DFT results

DFT-LDA gives Ba3O9ScZr2 (P-3m1) a DOS within ~0.4 eV of E_F of 0.588 states/eV per atom.
vdW-DF3-opt1 predicts that a neutral Sr-site vacancy in AsBiSr (Cmcm) (30-atom cell) (remark: doubtful) has a DOS within ~0.4 eV of E_F of 0.405 states/eV per atom.
OFR2 predicts that a neutral Pd vacancy in PdTe4 (P-1) (30-atom cell) has a DOS within ~0.4 eV of E_F of 0.530 states/eV per atom.
HSE06 hybrid DFT gives W-site Nb in CHfW (P31m) (11.1% Nb) a DOS within ~0.4 eV of E_F of 0.364 states/eV per atom.